Crystal	Symmetry	Case	Theory	Remark	Result	measured
Ga$_{2}$Al$_{2}$ScN$_{5}$	I-4m2, No. 119	-0.5% equibiaxial strain in (001)	PBEsol	-	strain energy 0.453 meV atom⁻¹; average of the two in-plane principal stresses (tension taken as positive) -1.166 GPa	-
C$_{6}$H$_{2}$Cl$_{4}$	P2$_{1}$/c, No. 14	-	M05-2X	-	calculated band gap 7.1 eV	-
B$_{5}$P$_{2}$As$_{2}$Sb	R3m, No. 160	-	GFN1-xTB (tight binding)	-	VRH shear modulus G 117.9 GPa; E$_{VRH}$ 280.5 GPa; elastic stiffness coefficient c$_{11}$ 322.9 GPa; elastic stiffness coefficient c$_{12}$ 69.56 GPa; elastic stiffness coefficient c$_{13}$ 57.00 GPa; elastic stiffness coefficient c$_{33}$ 343.2 GPa	-
Ti2Cu3	P4/nmm	+2.4% biaxial strain in the (001) plane	HLE17	-	N(E) within ~0.2 eV of E$_{F}$ 0.580 states/eV per atom; spin polarization ratio near the Fermi energy 4.92 %; highest spin magnetic moment among all atomic sites 0.847 Bohr magnetons	-
MnCd$_{4}$Se$_{4}$Te	I-4, No. 82	-	r2SCAN	-	volume per atom 29 Å3/atom	-
InTiCl$_{6}$	R-3, No. 148	-	r2SCAN	without LO-TO splitting	highest-frequency Γ mode without LO–TO splitting 273 cm-1	-
HfCuSn	Pnma	-	MS-B86bl	doubtful: it includes the strain energy of another functional's geometry	E$_{f}$ -0.3 eV atom⁻¹	-
R-Nb$_{2}$O$_{5}$	-	-	HSE06+BSE	-	binding energy E$_{bind}$ of the lowest momentum-direct exciton 0.998 eV; index of refraction n at a wavelength of 589 nm accounting for electron-hole attraction 2.248	Nb2O5 (B, C2/c): refractive index 2.64 (at 632.8 nm)
CaPbAg4Ge2S8	P222	-	vdW-DF2	doubtful: it includes the strain energy of another functional's geometry	E$_{f}$ -0.6 eV atom⁻¹	-
Sn$_{3}$InNi$_{3}$	Cm, No. 8	-	MACE-MPA-0 (machine-learned potential)	-	E$_{f}$ -0.2 eV atom⁻¹	-
Al$_{4}$MgY	F-43m, No. 216	-	MS2	-	N(E) within ~0.2 eV of E$_{F}$ 0.652 states/eV per atom	-
Mn$_{2}$BaPSb	I4mm, No. 107	-	r2SCAN	-	N(E) within ~0.2 eV of E$_{F}$ 0.526 states/eV per atom; spin polarization ratio near the Fermi energy -16.33 %; highest spin magnetic moment among all atomic sites 2.317 Bohr magnetons	-